DFT results

We ran r²SCAN on Sn5CdTe6 (C2/m) (+1% uniaxial strain along [010]) and found that its energy difference ΔE with respect to the unstrained lattice is 0.472 meV atom⁻¹ and its uniaxial stress (tension positive) is 0.499 GPa. When CsCaSbCl6 (P312) (biaxially strained by +0.5% in the (0001) plane) is calculated with MACE-MPA-0 (machine-learned potential), the energy difference ΔE with respect to the unstrained lattice is 0.155 meV atom⁻¹ and the avg. in-plane stress (+ = tension) is 0.127 GPa. When bismuth tungsten oxide (Aea2) (biaxially strained by -4.5% in the (001) plane) is calculated with GGA-PBEsol, the energy difference ΔE with respect to the unstrained lattice is 35.15 meV atom⁻¹ and the avg. in-plane stress (+ = tension) is -9.669 GPa. We ran r2SCAN+D3(BJ) on C6H6N4O2 (P-1) (biaxially strained by -1.5% in the (001) plane) and found that its energy difference ΔE with respect to the unstrained lattice is 0.404 meV atom⁻¹ and its avg. in-plane stress (+ = tension) is -0.456 GPa. We ran MACE-MPA-0 (machine-learned potential) on RbCuMnTe2 (I-4m2) (-1.2% uniaxial strain along [001]) and found that its energy difference ΔE with respect to the unstrained lattice is 0.338 meV atom⁻¹ and its uniaxial stress (tension positive) is -0.298 GPa. When CdBiAsO5 (P-1) (biaxially strained by -3% in the (001) plane) is calculated with MACE-MPA-0 (machine-learned potential), the energy difference ΔE with respect to the unstrained lattice is 8.111 meV atom⁻¹ and the avg. in-plane stress (+ = tension) is -2.907 GPa. We ran PET-MAD-S 1.6 (machine-learned potential) on Ba3MoO6 (C2/m) (+2.25% shear strain between [100] and [010]) and found that its energy difference ΔE with respect to the unstrained lattice is 0.248 meV atom⁻¹ and its shear stress is 0.244 GPa. When NiCo3Ge3Si (R3) (biaxially strained by -2.4% in the (10-10) plane) is calculated with PET-MAD-S 1.6 (machine-learned potential), the energy difference ΔE with respect to the unstrained lattice is 12.46 meV atom⁻¹ and the avg. in-plane stress (+ = tension) is -7.515 GPa. We ran r²SCAN on KTlCl4 (I41/a) (biaxially strained by +4.5% in the (100) plane) and found that its energy difference ΔE with respect to the unstrained lattice is 6.005 meV atom⁻¹ and its avg. in-plane stress (+ = tension) is 0.732 GPa. When L12 trinickel silicide (shear strain of +3.6% between the [110] and [001] directions) is calculated with PET-OMAD-S (machine-learned potential), the energy difference ΔE with respect to the unstrained lattice is 5.538 meV atom⁻¹ and the shear stress is 4.676 GPa. When Co6PtGe4 (P3m1) (biaxially strained by -1.5% in the (0001) plane) is calculated with PET-OMat-S (machine-learned potential), the energy difference ΔE with respect to the unstrained lattice is 4.610 meV atom⁻¹ and the avg. in-plane stress (+ = tension) is -3.790 GPa. When Nb3TeI7 (P3m1) (-0.8% [11-20] uniaxial strain) is calculated with rev-vdW-DF2, the energy difference ΔE with respect to the unstrained lattice is 0.577 meV atom⁻¹ and the uniaxial stress (tension positive) is -0.658 GPa.